In4Ga3As7 (Cm), neutral As vacancy (site 4 of 7), 42-atom cell, from the pure elements by r2SCAN+rVV10 (remark: doubtful: it includes the strain energy of another functional's geometry) => defect formation enthalpy ΔHf 3.2 eV